We ran SevenNet-l3i5 (machine-learned potential) on MgZn2Al2Si3N8 [Pm, monoclinic] and found that its bulk modulus is 180 GPa.

When the (110) surface of MnNi2Al [Fm-3m] (4.0 Å film) is calculated with PET-OMat-S (machine-learned potential), the surface energy is 1.77 J/m².

When Ta2O5(010) [Cmmm, orthorhombic] (13.1 Å film) is calculated with PBE, the surface energy is 0.61 J/m².

We ran PBEsol on the (010) surface of Mg2Zn2STe3 [Cm] (4.3 Å film) and found that its electron affinity is 3.08 eV.

We ran AM05 on a neutral missing zinc atom (v_Zn) in ZnSiO3 [Imm2, orthorhombic] (30-atom cell) and found that its net spin moment of the cell is 1.909 μB and its largest spin moment on one atom is 0.284 μB.

When CoCuTe4(001) [P2_1/c, monoclinic] (6.3 Å film) is calculated with PBEsol, the density of states within about 0.2 eV of the Fermi level is 0.603 states/eV per atom.

We ran LDA on an ultrathin sheet of 1T-HfS2 [P-3m1, trigonal] (1 layer) and found that its formation energy is -1.66 eV per atom.

When TaNbWCo9 [R3m, rhombohedral] is calculated with PET-OMat-S (machine-learned potential), the formation energy is -0.17 eV per atom.

We ran PBEsol on Y2O3(0001) [R-3c, rhombohedral] (12.5 Å film) and found that its ionization energy is 3.44 eV.

When a neutral Cd-on-Mg antisite in Mg3CdTe4 [P-43m] (32-atom cell, from the pure elements) is calculated with PBE, the formation energy is 0.85 eV.

We ran HSE06@PBE on an ultrathin sheet of ordered Cd0.5Zn0.5Cl2 [C2/m, monoclinic] (2 layers) and found that its electron affinity is 3.57 eV.

We ran vdW-DF2 on HfN(10-10) [P6_3/mmc, hexagonal] (10.9 Å film) (remark: doubtful: it includes the strain energy of another functional's geometry) and found that its surface energy is 1.76 J/m².